Formula & Case & Method & Remark & Result \\
\hline
hcp Ru(0001) / 7 atomic planes of N-terminated rock-salt TiN(111) / fcc Rh(111) junction & stack listed bottom to top, 9:7:9 surface unit cells, maximum strain 1.4%, twist between close-packed rows of successive crystals 19° then 19° & PBEsol + Landauer transport & the same calculation in r2SCAN missed its lab check on sharp joins of pure metals; an idealized interface & RA 1.94 fΩ m²; electron reflection coefficient R (mean), bottom Ru side incidence 76.2 %; ⟨R⟩ for electrons impinging from the top Rh lead 81.4 %; Landauer conductance per unit area 0.4070 ×10¹⁵ S/m² \\
Σ61 (11 1 0)[001] symmetric tilt grain boundary in bcc W & - & PBEsol + Landauer transport & the same calculation in r2SCAN missed its lab check & RA 0.440 fΩ m²; 1 − T̄ (T̄ = mean electron transmission probability) 29.7 %; Landauer conductance per unit area 0.6752 ×10¹⁵ S/m² \\